Simulation summary

When Fe2TeO6 (space group P42/mnm) is calculated with PBE+U (remark: not the ground state), the magnetic moment is 1.1 μ_B/atom.

When a 2D form of CrSiTeS$_{2}$ is calculated with hybrid DFT (HSE06) (remark: not the ground state), the magnetic moment is 0.6 μ_B/atom.

We ran DFT (PBEsol) on a (110)-oriented surface of tetrataenite (FeNi) (7.0 Å thick layer) and found that its magnetic moment is 1.7 μ_B/atom.

We ran rVV10 on Au$_{2}$MnBa(110) (space group P4/mmm, no. 123) (9.7 Å thick layer) and found that its magnetic moment is 1.1 μ_B/atom.

We ran DFT (PBEsol) on a slab cut parallel to the (001) plane of Cu$_{2}$Ti (film thickness ~9 Å, plane indexed on the ordered lattice, Co replacing the outermost Cu atoms) and found that its magnetic moment is 0.1 μ_B/atom.

When Ni$_{4}$Pd$_{2}$Fe(100) (space group C2/m, no. 12) (12.7 Å thick layer) is calculated with DFT (r2SCAN), the magnetic moment is 1.0 μ_B/atom.

When CaCu5-type Ni$_{5}$Y is calculated with DFT (r2SCAN), the magnetic moment is 0.3 μ_B/atom.

We ran hybrid DFT (HSE06) on Ge$_{4}$ZrNbTi$_{2}$O$_{16}$ (space group I222, no. 23) and found that its magnetic moment is 0.0 μ_B/atom.

We ran DFT (r2SCAN) on hexagonal GdCl$_{3}$(0001) (8.1 Å thick layer) and found that its magnetic moment is 1.8 μ_B/atom.

When the (11-20) surface of GdLaO3 (space group P3m1) (3.8 Å film) is calculated with DFT (PBEsol), the magnetic moment is 1.4 μ_B/atom.

When a slab cut parallel to the (110) plane of CoFe (roughly 10 angstroms thick) is calculated with WC, the magnetic moment is 2.2 μ_B/atom.

When NiAs-type CrTe(10$\bar{1}$0) (14.0 Å thick layer) is calculated with DFT (PBEsol), the magnetic moment is 1.8 μ_B/atom.

When a sheet of CrBr3 (space group R-3) (3 layers) is calculated with DFT-LDA, the magnetic moment is 0.8 μ_B/atom.

We ran DFT (PBE) on NiCoBeGe (space group F$\bar{4}$3m, no. 216) and found that its magnetic moment is 0.2 μ_B/atom.

When a 2D form of CdCl2-type CoCl$_{2}$ (space group R$\bar{3}$m, no. 166) (layer count 1) is calculated with HSE03, the magnetic moment is 1.0 μ_B/atom.

When MnCdTe$_{2}$(100) (space group Pmn2$_{1}$, no. 31) (9.2 Å thick layer) is calculated with PBE+U (remark: not the ground state), the magnetic moment is 1.2 μ_B/atom.